Computed values

We ran HSE06 on a N-on-O substitution ($\mathrm{N_{O}}$) (next to 3 Bi) in MgBi$_4$O$_8$ (P$\bar{1}$) (substitution level 1/16) (remark: doubtful) and found that its computed widest gap near the Fermi level is 0.875 eV.